Simulation summary

β-tin(II) sulfide, -1% isotropic strain within the (010) plane by HSE06 hybrid DFT => theoretical minimum direct energy gap 1.257 eV, directional harmonic mean hole mass ⟨1/mh*⟩⁻¹ 0.129 mₑ [observed: unstrained SnS (orthorhombic, Pnma): smallest direct gap 1.3 eV (approximate), hole mass 0.95 m_e (density-of-states)]
Ni1 Pu2 (P-62m) by DFT (PBEsol) (remark: not the ground state) => magnetization M 3.70 μB/atom
ordered AgZnAl0.5Ga0.5Se3 (P1), [010] axis strained uniaxially by -3% by MACE-MPA-0 (machine-learned potential) => volume 24.8 Å^3/atom
Ag2 Al1 (I4/mmm) by SOGGA11 => electronic density of states near the Fermi level (within about 0.2 eV) 0.243 states/eV per atom, average vF 11.26 10⁵ m/s
As1 P1 Zn1 (C2) by DFT (PBEsol) => enthalpy of formation 0.10 eV atom⁻¹
CoIr2Ni3Si6 (P4mm) by HSE06 hybrid DFT (remark: doubtful: it includes the strain energy of another functional's geometry) => enthalpy of formation -0.48 eV atom⁻¹
MAX-phase V2GaC by r²SCAN+SOC => volume 11.8 Å^3/atom
NiFe3O6 (Cmmm), -1.5% uniaxial strain along [001] by AM05 => electronic density of states near the Fermi level (within about 0.2 eV) 0.813 states/eV per atom, spin polarization around the Fermi energy 6.09 %, maximum spin magnetic moment on a single atom 3.165 μB